We ran r²SCAN on Ca2As2O7 (space group Fd-3m) and found that its mean atomic volume is 11 A^3/atom.
When LaRhC2 (space group P4_1) is calculated with HSE06, the calculated electronic band gap is 0.2 eV.